monoclinic FMoO4Sc (C2/m, no. 12), (001) slab, 14.8 Å thick layer
functional: LDA
remark: doubtful: it includes the strain energy of another functional's geometry
surface energy: 0.51 J/m2

hexagonal Be3N2 (beryllium nitride) (P6_3/mmc, no. 194), (10-10) slab, 9.8 Å thick layer
functional: r2SCAN
surface energy: 1.86 J/m2

orthorhombic ZnO (zinc(II) oxide) (Pnma, no. 62), (001) slab, 5.2 Å thick layer
functional: HSE06
surface energy: 0.42 J/m2

monoclinic CGe9 (Cm, no. 8), (010) slab, 7.7 Å thick layer
functional: HSE03
remark: doubtful: it includes the strain energy of another functional's geometry
surface energy: 0.96 J/m2

rhombohedral Bi2Cs2HgRb2 (R-3m, no. 166), (11-20) slab, 15.9 Å thick layer
functional: r2SCAN
surface energy: 0.21 J/m2

tetragonal Ga3RhSc4 (P4/mmm, no. 123), (110) slab, 9.3 Å thick layer
functional: PBEsol
surface energy: 1.42 J/m2

rhombohedral Ga4IrRh2Sr (R-3m, no. 166), (10-10) slab, 4.8 Å thick layer
functional: r2SCAN
remark: doubtful: the cells may differ in a second way, such as a distortion that only some of them made, so their differences needn't come from the stated change
surface energy: 1.42 J/m2

rhombohedral Ni3Sn2 (R-3m, no. 166), (10-11) slab, 17.6 Å thick layer
functional: SevenNet-l3i5 (machine-learned potential)
surface energy: 0.93 J/m2

tetragonal AuHf4Ir (P4/mmm, no. 123), (110) slab, 9.1 Å thick layer
functional: r2SCAN
surface energy: 1.93 J/m2

In2AlP3 (Cmc21), (010) surface, 10.5 Å film
functional: PET-OMat-S (machine-learned potential)
surface energy: 0.53 J/m2

tetragonal Mg2Sr3 (P4/mmm, no. 123), (101) slab, 12.3 Å thick layer
functional: PET-OMAD-S (machine-learned potential)
surface energy: 0.46 J/m2

tetragonal FeIr2Ti3 (P4/mmm, no. 123), (101) slab, 11.2 Å thick layer
functional: PBEsol
surface energy: 2.82 J/m2

SrMg2Zn2 (I4/mmm), (100) surface, 13.3 Å film
functional: HSE06
remark: doubtful: it includes the strain energy of another functional's geometry
surface energy: 0.76 J/m2

tetragonal BBi2Sc4 (I4/mmm, no. 139), (001) slab, 15.0 Å thick layer
functional: HSE06
remark: doubtful: it includes the strain energy of another functional's geometry
surface energy: 0.52 J/m2

monoclinic Ag3GaMgZn (P2_1/m, no. 11), (001) slab, 8.9 Å thick layer
functional: PBEsol
surface energy: 0.84 J/m2

monoclinic Al2Ga3P5 (C2, no. 5), (100) slab, 12.9 Å thick layer
functional: r2SCAN+D3(BJ)
remark: doubtful: it includes the strain energy of another functional's geometry
surface energy: 1.64 J/m2

AlB2-type YB2 (P6/mmm), (10-11) surface, 15.9 Å film
functional: r2SCAN+D3(BJ)
surface energy: 2.08 J/m2

tetragonal Al3Co2Ru (P4/mmm, no. 123), (110) slab, 4.1 Å thick layer
functional: HSE06
remark: doubtful: it includes the strain energy of another functional's geometry
surface energy: 1.92 J/m2

orthorhombic CuK2NbSe4 (Fddd, no. 70), (010) slab, 16.7 Å thick layer
functional: BEEF-vdW
remark: doubtful: it includes the strain energy of another functional's geometry
surface energy: 0.29 J/m2

tetragonal Nb4PdTa5 (P4/mmm, no. 123), (110) slab, 9.3 Å thick layer
functional: r2SCAN
surface energy: 2.35 J/m2

ZnMoN2 (P63mc), (11-20) surface, 4.3 Å film
functional: optB88-vdW
remark: doubtful: it includes the strain energy of another functional's geometry
surface energy: 2.03 J/m2

tetragonal C3Ti2Zr (I4/mmm, no. 139), (110) slab, 4.4 Å thick layer
functional: HISS
remark: doubtful: it includes the strain energy of another functional's geometry
surface energy: 1.76 J/m2

orthorhombic GaLa2Ni2 (Cmmm, no. 65), (100) slab, 3.9 Å thick layer
functional: PET-OMat-S (machine-learned potential)
surface energy: 0.88 J/m2

B3NPAs (Cm), (010) surface, 4.4 Å film
functional: PBEsol
surface energy: 0.95 J/m2